Calculations on an O atom (bonded to 1 In and 2 Ga; 3.63 Å from the defect) at interstitial H (charge -1; as a hydroxyl; nearest metals Ga at 2.5 Å, In at 2.6 Å, Zn at 2.8 Å, In at 3.0 Å and In at 3.1 Å) in amorphous InGaZnO4 with a low mass density of 5.24 g cm⁻³ with HSE06 on r2SCAN geometries (remark: such values missed their lab check; a learned potential made the glass; metals trap two of the electrons, and in HSE06 such forms are almost never as stable as charge +1) yield an electric quadrupole coupling constant C_Q of the O-17 nucleus of 5.53 MHz.
Calculations on an O atom (neighbours Zn at 1.89 Å (which has 4 O), In at 2.07 Å (4 O), In at 2.15 Å (6 O); 2.56 Å from the defect) at interstitial H (charge -1; as H on metal; nearest metals In at 1.8 Å, In at 2.0 Å, Ga at 2.8 Å, Zn at 3.3 Å and Zn at 3.4 Å) in amorphous indium gallium zinc oxide with an atomic ratio of In:Ga:Zn = 4:2:3 with LAK on r2SCAN geometries (remark: such values missed their lab check; a learned potential made the glass; usually not the lowest form at this charge; includes a lasting rearrangement of the glass) yield an electric quadrupole coupling constant C_Q of the O-17 nucleus of 3.99 MHz and an EFG asymmetry parameter η of 0.02.